Computed values

At the r²SCAN+U+rVV10 shifted to the HSE06 gap level, Cs$_3$RbCo$_2$Cl$_8$ (#164) shows a n(0) of 1.61, an electronic contribution to the dielectric constant of 2.60, a refractive index at 589 nm of 1.63, a zero-frequency electronic birefringence Δn(0) of 0.036, an optical birefringence at 589 nm of 0.039 and an Abbe number V$_d$ of 44.
According to r²SCAN+rVV10 shifted to the HSE06 gap, C$_{13}$H$_{12}$O$_4$ (#4) has a n(0) of 1.72, an electronic contribution to the dielectric constant of 2.97, a refractive index at 589 nm of 1.76, a zero-frequency electronic birefringence Δn(0) of 0.193, an optical birefringence at 589 nm of 0.216 and an Abbe number V$_d$ of 29.
According to r²SCAN shifted to the HSE06 gap, magnesium hexafluorosilicate (#225) has a n(0) of 1.33, an electronic contribution to the dielectric constant of 1.78, a refractive index at 589 nm of 1.34, an Abbe number V$_d$ of 150, a photon energy hν at the 1 per micron onset of direct absorption of 10.93 eV and a calculated optical absorption onset relative to E$_g$ of 0.91 eV.
According to r²SCAN+rVV10 shifted to the HSE06 gap, K$_2$Cu$_2$ThTe$_4$ (#12) has a n(0) of 2.73, an electronic contribution to the dielectric constant of 7.46, a refractive index at 589 nm of 3.21, a zero-frequency electronic birefringence Δn(0) of 0.230, an optical birefringence at 589 nm of 0.561 and a photon energy hν at the 1 per micron onset of direct absorption of 1.60 eV.
At the r²SCAN+U+rVV10 shifted to the HSE06 gap level, molybdenum oxytribromide (#14) shows a n(0) of 2.43, an electronic contribution to the dielectric constant of 5.91, a refractive index at 589 nm of 3.02, a zero-frequency electronic birefringence Δn(0) of 0.171, an optical birefringence at 589 nm of 0.522 and a photon energy hν at the 1 per micron onset of direct absorption of 2.04 eV.
According to r²SCAN+rVV10 shifted to the HSE06 gap, C$_{17}$H$_{12}$Cl$_2$FeO (#2) has a n(0) of 1.85, an electronic contribution to the dielectric constant of 3.43, a refractive index at 589 nm of 1.90, a zero-frequency electronic birefringence Δn(0) of 0.212, an optical birefringence at 589 nm of 0.251 and an Abbe number V$_d$ of 21.
According to r²SCAN+rVV10 shifted to the HSE06 gap, RbK₃ZnSb₂ (P6₃/mmc) has a n(0) of 2.45, an electronic contribution to the dielectric constant of 6.02, a refractive index at 589 nm of 3.20, a zero-frequency electronic birefringence Δn(0) of 0.617, an optical birefringence at 589 nm of 1.463 and a photon energy hν at the 1 per micron onset of direct absorption of 1.91 eV.
At the r²SCAN shifted to the HSE06 gap level, LaBi$_2$TaO$_7$ (#74) shows a n(0) of 2.34, an electronic contribution to the dielectric constant of 5.48, a refractive index at 589 nm of 2.45, a zero-frequency electronic birefringence Δn(0) of 0.047, an optical birefringence at 589 nm of 0.075 and an Abbe number V$_d$ of 16.
At the r²SCAN shifted to the HSE06 gap level, Li2EuGeSe3S (Cm) shows a n(0) of 2.29, an electronic contribution to the dielectric constant of 5.25, a refractive index at 589 nm of 2.52, a zero-frequency electronic birefringence Δn(0) of 0.061, an optical birefringence at 589 nm of 0.090 and a photon energy hν at the 1 per micron onset of direct absorption of 1.99 eV.
According to r²SCAN+rVV10 shifted to the HSE06 gap, C$_{12}$H$_8$Cl$_4$N$_2$ (#15) has a n(0) of 1.92, an electronic contribution to the dielectric constant of 3.68, a refractive index at 589 nm of 2.00, a zero-frequency electronic birefringence Δn(0) of 0.479, an optical birefringence at 589 nm of 0.575 and an Abbe number V$_d$ of 15.
At the r²SCAN shifted to the HSE06 gap level, CdPaTaO$_6$ (#163) shows a n(0) of 2.07, an electronic contribution to the dielectric constant of 4.30, a refractive index at 589 nm of 2.12, a zero-frequency electronic birefringence Δn(0) of 0.207, an optical birefringence at 589 nm of 0.225 and an Abbe number V$_d$ of 31.
According to r²SCAN shifted to the HSE06 gap, RbAuO$_2$ (#63) has a n(0) of 1.86, an electronic contribution to the dielectric constant of 3.45, a refractive index at 589 nm of 1.91, a zero-frequency electronic birefringence Δn(0) of 0.444, an optical birefringence at 589 nm of 0.498 and an Abbe number V$_d$ of 24.
At the r²SCAN+U+rVV10 shifted to the HSE06 gap level, KMnVCl$_6$ (#149) shows a n(0) of 1.75, an electronic contribution to the dielectric constant of 3.05, a refractive index at 589 nm of 1.80, a zero-frequency electronic birefringence Δn(0) of 0.044, an optical birefringence at 589 nm of 0.068 and a photon energy hν at the 1 per micron onset of direct absorption of 2.66 eV.
At the r²SCAN+rVV10 shifted to the HSE06 gap level, Tl2AgScCl6 (R-3) shows a n(0) of 1.96, an electronic contribution to the dielectric constant of 3.86, a refractive index at 589 nm of 2.01, a zero-frequency electronic birefringence Δn(0) of 0.029, an optical birefringence at 589 nm of 0.032 and an Abbe number V$_d$ of 27.
At the r²SCAN+rVV10 shifted to the HSE06 gap level, KCaHoBr6 (P-31c) shows a n(0) of 1.74, an electronic contribution to the dielectric constant of 3.03, a refractive index at 589 nm of 1.77, a zero-frequency electronic birefringence Δn(0) of 0.011, an optical birefringence at 589 nm of 0.012 and an Abbe number V$_d$ of 33.
According to r²SCAN+rVV10 shifted to the HSE06 gap, C8H11N4NaO8 (P-1) has a n(0) of 1.68, an electronic contribution to the dielectric constant of 2.83, a refractive index at 589 nm of 1.71, a zero-frequency electronic birefringence Δn(0) of 0.308, an optical birefringence at 589 nm of 0.340 and an Abbe number V$_d$ of 30.
At the r²SCAN shifted to the HSE06 gap level, Na$_6$CuF$_8$ (#139) shows a n(0) of 1.33, an electronic contribution to the dielectric constant of 1.77, a refractive index at 589 nm of 1.34, a zero-frequency electronic birefringence Δn(0) of 0.015, an optical birefringence at 589 nm of 0.016 and an Abbe number V$_d$ of 96.
According to r²SCAN shifted to the HSE06 gap, AgAuV$_2$S$_4$ (#164) has a n(0) of 4.82, an electronic contribution to the dielectric constant of 23.2, a refractive index at 589 nm of 3.23, a zero-frequency electronic birefringence Δn(0) of 0.969, an optical birefringence at 589 nm of 0.312 and a photon energy hν at the 1 per micron onset of direct absorption of 0.25 eV.
At the r²SCAN shifted to the HSE06 gap level, PrGaO3 (Pnma) shows a n(0) of 2.04, an electronic contribution to the dielectric constant of 4.18, a refractive index at 589 nm of 2.08, a zero-frequency electronic birefringence Δn(0) of 0.035, an optical birefringence at 589 nm of 0.037 and an Abbe number V$_d$ of 45.
According to r²SCAN+rVV10 shifted to the HSE06 gap, RbSrPSe4 (P21/m) has a n(0) of 2.19, an electronic contribution to the dielectric constant of 4.81, a refractive index at 589 nm of 2.31, a zero-frequency electronic birefringence Δn(0) of 0.071, an optical birefringence at 589 nm of 0.095 and a photon energy hν at the 1 per micron onset of direct absorption of 2.92 eV.
At the r²SCAN shifted to the HSE06 gap+SOC level, Fr2ZnGe (Cmcm) shows a n(0) of 3.24, an electronic contribution to the dielectric constant of 10.5, a refractive index at 589 nm of 3.62, a zero-frequency electronic birefringence Δn(0) of 0.589, an optical birefringence at 589 nm of 0.749 and a photon energy hν at the 1 per micron onset of direct absorption of 0.98 eV.
At the r²SCAN+rVV10 shifted to the HSE06 gap level, Tl₃Ba₂UTe₆ (C2/m) shows a n(0) of 3.07, an electronic contribution to the dielectric constant of 9.45, a refractive index at 589 nm of 3.05, a zero-frequency electronic birefringence Δn(0) of 0.163, an optical birefringence at 589 nm of 0.189 and a photon energy hν at the 1 per micron onset of direct absorption of 1.09 eV.
At the r²SCAN+rVV10 shifted to the HSE06 gap level, NaLuTe$_2$ (#166) shows a n(0) of 2.58, an electronic contribution to the dielectric constant of 6.67, a refractive index at 589 nm of 2.83, a zero-frequency electronic birefringence Δn(0) of 0.165, an optical birefringence at 589 nm of 0.267 and a photon energy hν at the 1 per micron onset of direct absorption of 3.22 eV.
According to r²SCAN shifted to the HSE06 gap, Er(SO$_4$)(OH) (#14) has a n(0) of 1.70, an electronic contribution to the dielectric constant of 2.89, a refractive index at 589 nm of 1.71, a zero-frequency electronic birefringence Δn(0) of 0.012, an optical birefringence at 589 nm of 0.013 and an Abbe number V$_d$ of 76.
At the r²SCAN shifted to the HSE06 gap level, LaRhH$_4$ (#71) shows a n(0) of 3.10, an electronic contribution to the dielectric constant of 9.61, a refractive index at 589 nm of 3.03, a zero-frequency electronic birefringence Δn(0) of 0.929, an optical birefringence at 589 nm of 0.497 and a photon energy hν at the 1 per micron onset of direct absorption of 1.19 eV.
At the r²SCAN shifted to the HSE06 gap level, La$_2$AlCrS$_6$ (#14) shows a n(0) of 2.79, an electronic contribution to the dielectric constant of 7.77, a refractive index at 589 nm of 3.20, a zero-frequency electronic birefringence Δn(0) of 0.046, an optical birefringence at 589 nm of 0.137 and a photon energy hν at the 1 per micron onset of direct absorption of 2.02 eV.
At the r²SCAN+U+rVV10 shifted to the HSE06 gap level, RbRhVCl$_6$ (#149) shows a n(0) of 1.92, an electronic contribution to the dielectric constant of 3.68, a refractive index at 589 nm of 2.52, a zero-frequency electronic birefringence Δn(0) of 0.137, an optical birefringence at 589 nm of 0.962 and a photon energy hν at the 1 per micron onset of direct absorption of 2.01 eV.
At the r²SCAN+rVV10 shifted to the HSE06 gap level, Rb$_2$KNa$_3$Br$_6$ (#12) shows a n(0) of 1.65, an electronic contribution to the dielectric constant of 2.73, a refractive index at 589 nm of 1.68, a zero-frequency electronic birefringence Δn(0) of 0.006, an optical birefringence at 589 nm of 0.007 and an Abbe number V$_d$ of 37.
According to r²SCAN+U+rVV10 shifted to the HSE06 gap, NiCo5O12 (P-1) has a n(0) of 2.92, an electronic contribution to the dielectric constant of 8.50, a refractive index at 589 nm of 3.34, a zero-frequency electronic birefringence Δn(0) of 0.707, an optical birefringence at 589 nm of 0.916 and a photon energy hν at the 1 per micron onset of direct absorption of 2.44 eV.
According to r²SCAN shifted to the HSE06 gap, EuLuF$_5$ (#15) has a n(0) of 1.60, an electronic contribution to the dielectric constant of 2.56, a refractive index at 589 nm of 1.62, a zero-frequency electronic birefringence Δn(0) of 0.013, an optical birefringence at 589 nm of 0.013 and an Abbe number V$_d$ of 47.
According to r²SCAN+rVV10 shifted to the HSE06 gap, Rb$_2$TbHoTe$_4$ (#10) has a n(0) of 2.48, an electronic contribution to the dielectric constant of 6.15, a refractive index at 589 nm of 2.78, a zero-frequency electronic birefringence Δn(0) of 0.154, an optical birefringence at 589 nm of 0.282 and a photon energy hν at the 1 per micron onset of direct absorption of 2.85 eV.
According to r²SCAN shifted to the HSE06 gap+SOC, RaBi$_2$F$_8$ (#12) has a n(0) of 1.78, an electronic contribution to the dielectric constant of 3.15, a refractive index at 589 nm of 1.81, a zero-frequency electronic birefringence Δn(0) of 0.022, an optical birefringence at 589 nm of 0.024 and an Abbe number V$_d$ of 34.